DFT results

| Compound | System | Theory | Remark | Adsorption energy before reaction (negative if bound) [eV] |
|---|---|---|---|---|
| α-cristobalite SiO2(101) with 4.9 single silanols per nm² | reaction Mg-O-H* + SiMe3(NMe2) → Mg-O-SiMe3* + HNMe2 (next cycle's ligand exchange; following O-H* + MgCp2 → O-Mg(C5H5)* + CpH and then O-Mg(C5H5)* + H2O → O-Mg(OH)* + CpH; the grafted Mg is bonded to two O and one OH of the surface), 1.63 nm² cell | r2SCAN+rVV10 | not checked against measurements; the reference surface relaxed to a lower form; the starting fragment isn't quite the equation's | -1.05 |